otherwise H-covered 4H-SiC(000-1) with bilayer steps, reaction SiH3Cl(g) → SiH3* + Cl* (dissociative adsorption; SiH3 goes to the C atom and Cl to the Si atom) at an atom of a step's edge and a top atom bonded to it (bare Si and bare C), 2.62 nm² cell by RPBE//r2SCAN+rVV10 (remark: not checked against measurements) -> adsorption energy before reaction (negative if bound) 0.22 eV, reaction energy (from the separated reactants to the product) -2.23 eV
Si(100)-(2×1), with one F on each dimer atom, etch step (*Si)2(*SiF)Si• + HCl(g) → (*Si)2(*SiF)SiCl + H(g) (the dangling bond taking Cl from HCl), 1.18 nm² cell by HSE06-D3(BJ)//r2SCAN+rVV10 (remark: not checked against measurements) -> adsorption energy before reaction (negative if bound) -0.30 eV, reaction energy (from the separated reactants to the separated products) 0.38 eV, reaction energy (from the separated reactants to the adsorbed products, before desorption) 0.37 eV, desorption energy of the gaseous product 0.01 eV
dimerized Si0.5Ge0.5(100)-(2×1) with all dimer atoms singly capped by hydrogen, etch step (*Si)2(*SiH)Ge(OH) + H2O(g) → (*Si)2Ge(OH)2 + *SiH2 (H2O breaking the Ge-Si dimer bond), site: Ge, initial bonds: O 1.81 Å, Si 2.40 Å, Si 2.42 Å, Si 2.46 Å, bond broken: 2.46 Å, cell area: 1.22 nm² by RPBE//r2SCAN+rVV10 (remark: not checked against measurements; one random arrangement of the alloy) -> adsorption energy before reaction (negative if bound) -0.06 eV, reaction energy (from the separated reactants to the product) 0.28 eV
hydroxylated α-quartz SiO2(0001) surface with a geminal silanol density of 9.7 OH/nm², etch step (*O)2Si(OH)2 + FNO(g) → (*O)2SiF(OH) + OH(NO)(g) (FNO replacing OH), cell area 1.44 nm² by RPBE//r2SCAN+rVV10 (remark: not checked against measurements) -> adsorption energy before reaction (negative if bound) 0.09 eV, reaction energy (from the separated reactants to the separated products) -0.28 eV, reaction energy (from the separated reactants to the separated products, at the best site found) -0.33 eV, reaction energy (from the separated reactants to the adsorbed products, before desorption) -0.24 eV, desorption energy of the gaseous product -0.04 eV